Crystal & Case & Method & Remark & Result \\
\hline
a-Al₂O₃ (7.2 OH/nm²) & C atom (in C2H6In; bonded to 3 H and In; C-In 2.14 Å) of the adsorbed product of the step O-H* + InMe3 → O-InMe2* + CH4, 0.90 nm⁻² coverage & HSE06 ΔSCF on r2SCAN+rVV10 geometries & not checked against measurements; one small patch, and a learned potential made the glass; the surface is metastable, as it has a lower form; the product may have lower forms & shift in carbon 1s binding energy from that of carbon bonded to 3 H and In in trimethylindium vapour -0.52 eV \\
pristine (0001) facet of β-phase Si₃N₄ & C atom (bonded to 2 F and 2 C; C-F 1.31 to 1.42 Å, C-C 1.57 Å) of intact adsorbed octafluorocyclobutane, 0.67 nm⁻² coverage & PBEsol ΔSCF on r2SCAN+rVV10 geometries & not checked against measurements; the surface is metastable, as it has a lower form; at best metastable, as a reacted form is lower; less sure, as electrons probably drifted into a level that the hole pulls down & core-level C 1s binding-energy shift (relative to C bonded to 2 F and 2 C in gaseous C4F8) -0.67 eV \\
bare Co(0001) surface & C atom (in CH3; bonded to 3 H, and to 3 Co of the surface) of the adsorbed product of the step AlMe3 → AlMe2* + Me*, 1.19 nm⁻² coverage & r2SCAN ΔSCF on r2SCAN+rVV10 geometries & not checked against measurements; the product may have lower forms & ΔBE(C 1s) vs. C bonded to 3 H and Al in AlMe3(g) (adsorbate-free surface work function added) -0.72 eV; initial-state part of the C 1s shift (relative to C bonded to 3 H and Al in gaseous AlMe3, after adding the adsorbate-free surface's work function) 2.50 eV; final-state (screening) part of the C 1s shift (relative to C bonded to 3 H and Al in gaseous AlMe3, after adding the adsorbate-free surface's work function) -3.22 eV \\
bare W(110) surface & C atom (bonded to 3 H and C) of intact adsorbed Pt(MeCp)Me3, 0.88 nm⁻² coverage & r2SCAN ΔSCF on r2SCAN+rVV10 geometries & not checked against measurements; partly dissociated, with a bond stretched by over 18%; at best metastable, as a reacted form is lower & core-level C 1s binding-energy shift (relative to C bonded to 3 H and C in gaseous Pt(MeCp)Me3, after adding the adsorbate-free surface's work function) -1.04 eV; initial-state part of the C 1s shift (relative to C bonded to 3 H and C in gaseous Pt(MeCp)Me3, after adding the adsorbate-free surface's work function) 1.36 eV; final-state (screening) part of the C 1s shift (relative to C bonded to 3 H and C in gaseous Pt(MeCp)Me3, after adding the adsorbate-free surface's work function) -2.40 eV \\
bare Ir(111) surface & C atom (in C3NiO3; bonded to O and Ni) of the adsorbed product of the step Ni(CO)4 → Ni(CO)3* + CO*, 0.98 nm⁻² coverage & PBEsol ΔSCF on r2SCAN+rVV10 geometries & not checked against measurements; the product may have lower forms & C 1s BE shift (adsorbate-free surface WF added, ref. C bound to O and Ni in Ni(CO)₄ gas) -2.51 eV \\
(101) face of alpha-cristobalite SiO₂ carrying 4.9 hydroxyls per square nanometre as single silanols & C atom (in C10H26MoN3O; bonded to 3 H and N; one of 2 alike) of the adsorbed product of the step O-Mo(NtBu)2(NMe2)* + H2O → O-Mo(NtBu)(NHtBu)(NMe2)(OH)* (earlier: Mo(NtBu)2(NMe2)2 binds at O-H and loses NMe2 as HNMe2), 0.61 nm⁻² coverage & PBEsol ΔSCF on r2SCAN+rVV10 geometries & not checked against measurements; the product may have lower forms & shift in C 1s binding energy relative to C bonded to 3 H and N in the gas-phase Mo(NtBu)2(NMe2)2 molecule 0.37 eV \\
hydroxylated monoclinic HfO2(-111), with 2.3 terminal OH and 2.3 bridging OH per nm² & C atom (in C12H29N3Ta; bonded to 2 H, N and C; one of 4 alike) of the adsorbed product of the step O-H* + Ta(NtBu)(NEt2)3 → O-Ta(NtBu)(NEt2)2* + HNEt2, coverage 0.76 per nm² & PBEsol ΔSCF on r2SCAN+rVV10 geometries & not checked against measurements; the product may have lower forms & core-level C 1s binding-energy shift (relative to C bonded to 2 H, N and C in gaseous Ta(NtBu)(NEt2)3, a mean over 6 such atoms) -0.49 eV \\
bare AlN(101̄0) surface & C atom (bonded to 3 H and Pt; C-Pt 2.07 Å) of adsorbed Pt(MeCp)Me3 (with a ligand detached from its metal), 1.08 nm⁻² coverage & r2SCAN ΔSCF on r2SCAN+rVV10 geometries & not checked against measurements; partly dissociated, with a bond stretched by over 18% & core-level C 1s binding-energy shift (relative to C bonded to 3 H and Pt in gaseous Pt(MeCp)Me3) 0.71 eV; initial-state part of the C 1s shift (relative to C bonded to 3 H and Pt in gaseous Pt(MeCp)Me3) 2.16 eV; final-state (screening) part of the C 1s shift (relative to C bonded to 3 H and Pt in gaseous Pt(MeCp)Me3) -1.45 eV \\
SiO2 on the polar faces of 4H-SiC (model 4) & C atom (bonded to 1 C at 1.65 Å and 3 Si at 1.91 to 1.94 Å; 1.3 Å from the defect's centre; 1.3 Å into the 4H-SiC from the interface at the Si face (0001) of 4H-SiC) at a regular C-C bond with added O (charge 0; 0.5 Å into the 4H-SiC from the interface at the Si face (0001) of 4H-SiC) in a stack & PBEsol ΔSCF on HSE06 geometries & atoms' shifts narrowly missed their lab check; one small model of the interface; a bond of the stack has broken; the named bond stays whole, and another breaks & C 1s BE shift vs. the same atom without the defect -0.07 eV; C 1s chemical shift due to initial-state effects, relative to the same atom in the defect-free system -0.05 eV; final-state component of the C 1s CLS vs. the same atom in the defect-free cell -0.02 eV \\
hydroxylated wurtzite ZnO(0001) surface with 5.6 OH per nm² in bridge sites & C atom (in C2H5; bonded to 3 H and C) of reacted GaEt3 (split into C4H10Ga (on O) and C2H5 (on Zn)), 0.92 nm⁻² coverage & r2SCAN ΔSCF on r2SCAN+rVV10 geometries & not checked against measurements; the slab has an unscreened polarization field; other products may be lower & C 1s binding energy shift relative to C bonded to 3 H and C in gas-phase GaEt3 -2.76 eV; initial-state part of the C 1s shift (relative to C bonded to 3 H and C in gaseous GaEt3) -1.27 eV; core-hole screening (final-state) term of the C 1s binding energy shift w.r.t. C with 3 H and one C neighbors in gas-phase TEGa -1.49 eV \\
Si₀.₅Ge₀.₅(100)-p(2×2) (clean, asymmetric-dimer model) & C atom (in C8H13Pt; bonded to 3 H and Pt; C-Pt 2.01 Å) of reacted Pt(MeCp)Me3 (split into C8H13Pt (on Ge and Si) and CH3 (on Si)), 0.82 nm⁻² coverage & r2SCAN ΔSCF on r2SCAN+rVV10 geometries & not checked against measurements; one random arrangement of the alloy; other products may be lower; less sure, as electrons probably drifted into a level that the hole pulls down & core-level C 1s binding-energy shift (relative to C bonded to 3 H and Pt in gaseous Pt(MeCp)Me3) 0.18 eV; final-state (screening) part of the C 1s shift (relative to C bonded to 3 H and Pt in gaseous Pt(MeCp)Me3) -1.90 eV \\
H-covered Ru(0001) (θ = 1 ML, fcc sites) & C atom (in C16H41HfN4, which has no bond to the surface; bonded to 2 H, N and C; C-N 1.50 Å, C-C 1.52 Å; one of 3 alike) of reacted Hf(NEt2)4 (turned into C16H41HfN4 (with H from the slab, with no bond to the surface)), 0.63 nm⁻² coverage & r2SCAN ΔSCF on r2SCAN+rVV10 geometries & not checked against measurements; other products may be lower; the hole is probably overscreened in this small cell & core-level C 1s binding-energy shift (relative to C bonded to 2 H, N and C in gaseous Hf(NEt2)4, a mean over 8 such atoms, after adding the adsorbate-free surface's work function) 1.28 eV; final-state (screening) part of the C 1s shift (relative to C bonded to 2 H, N and C in gaseous Hf(NEt2)4, a mean over 8 such atoms, after adding the adsorbate-free surface's work function) -1.24 eV \\